First-principles data

According to B3LYP-D4/C-PCM, the Ga(OH)₂(H₂O)-PH₂ cluster model of GaP at the second transition state of Ga–P bond hydrolysis by liquid water (4 further explicit waters, in pure water, hydrolysis; at this point: Ga-P breaks) has a Ga(central)–P(leaving) bond length of 2.861 Å and a magnitude of the unstable-mode frequency of 38 cm-1.

According to B3LYP-D4/C-PCM, the first intermediate in the aqueous cleavage of the Ga-P bond of Ga(OH)2(H2O)-PH2 (a cluster model of GaP) by acetic acid (3 further explicit waters, etchant at 1 mol/L, a path on which the metal first binds the new group; at this point: with the bond whole and a new group other than water on the metal) has a Ga(central)–P(leaving) bond length of 2.326 Å.

At the B3LYP-D4/C-PCM level, the fifth transition state in the aqueous oxidation of the Ga-P bond of Ga(OH)2(H2O)-PH2 (a cluster model of GaP) by H2O2 with H3O⁺ (3 further explicit waters, etchant at 1 mol/L, its parts already together, multistep oxidation; at this point: Ga-P breaks) shows a Ga(central)–P(leaving) bond length of 3.017 Å and a magnitude of the unstable-mode frequency of 66 cm-1.

According to B3LYP-D4/C-PCM, the intermediate in the aqueous cleavage of the Ga-P bond of Ga(OH)2(H2O)-PH2 (a cluster model of GaP) by OH⁻ (1 further explicit water, etchant at 1 mol/L, hydrolysis; at this point: with the bond broken and no new group other than water on the metal) has a Ga(central)–P(leaving) bond length of 4.205 Å.

At the B3LYP-D4/C-PCM level, Ga(OH)₂(H₂O)-PH₂ (GaP cluster model) + H2O at TS1 of aqueous Ga-P bond cleavage (no further explicit waters, etchant at 1 mol/L, hydrolysis; at this point: 2 H transfers) shows a Ga(central)–P(leaving) bond length of 2.381 Å and a magnitude of the unstable-mode frequency of 1260 cm-1.

At the B3LYP-D4/C-PCM level, Int2 (Ga(OH)₂(H₂O)-PH₂ + HF, Ga–P cleavage, GaP cluster model, aq.) (6 further explicit waters, etchant at 1 mol/L, a path on which the metal first binds the new group; at this point: with the bond whole and a new group other than water on the metal) shows a Ga(central)–P(leaving) bond length of 2.695 Å, an internuclear separation R(Ga–F) of the new bond of 1.883 Å and a ∠(new ligand–central atom–leaving group) of 82 degrees.

At the B3LYP-D4/C-PCM level, the second intermediate in the aqueous oxidation of the Ga-P bond of GaCl2(H2O)-PH2 (a cluster model of GaP) by H2O2 (3 further explicit waters, etchant at 1 mol/L, multistep oxidation; at this point: with the bond whole and no new group other than water on the metal after the oxidant has split) shows a Ga(central)–P(leaving) bond length of 2.399 Å.

At the B3LYP-D4/C-PCM level, the first transition state in the aqueous cleavage of the Ga-P bond of Ga(OH)2(H2O)-PH2 (a cluster model of GaP) by acid hydrolysis with H3O⁺ (3 further explicit waters, etchant at 1 mol/L, hydrolysis; at this point: H transfer) shows a Ga(central)–P(leaving) bond length of 2.351 Å and a magnitude of the unstable-mode frequency of 1094 cm-1.

At the B3LYP-D4/C-PCM level, the fourth transition state in the aqueous oxidation of the Ga-P bond of Ga(OH)2(H2O)-PH2 (a cluster model of GaP) by H2O2 with H3O⁺ (3 further explicit waters, etchant at 1 mol/L, its parts already together, multistep oxidation; at this point: 2 H transfers) shows a Ga(central)–P(leaving) bond length of 2.377 Å and a magnitude of the unstable-mode frequency of 382 cm-1.

According to B3LYP-D4/C-PCM, the second transition state in the aqueous cleavage of the Ga-P bond of Ga(OH)2(H2O)-PH2 (a cluster model of GaP) by acid hydrolysis with H3O⁺ (2 further explicit waters, etchant at 1 mol/L, hydrolysis; at this point: Ga-P breaks) (remark: the vibrations don't confirm a saddle) has a Ga(central)–P(leaving) bond length of 3.356 Å and a magnitude of the unstable-mode frequency of 25 cm-1.

According to B3LYP-D4/C-PCM, the second transition state in the aqueous oxidation of the Ga-P bond of Ga(OH)2(H2O)-PH2 (a cluster model of GaP) by H2O2 with H3O⁺ (3 further explicit waters, etchant at 1 mol/L, its parts already together, multistep oxidation; at this point: H transfer) has a Ga(central)–P(leaving) bond length of 2.390 Å and a magnitude of the unstable-mode frequency of 685 cm-1.

At the B3LYP-D4/C-PCM level, the fourth intermediate in the aqueous oxidation of the Ga-P bond of Ga(OH)2(H2O)-PH2 (a cluster model of GaP) by H2O2 with H3O⁺ (3 further explicit waters, etchant at 1 mol/L, its parts already together, multistep oxidation; at this point: with the bond whole and a new group other than water on the metal after the oxidant has split) shows a Ga(central)–P(leaving) bond length of 2.408 Å.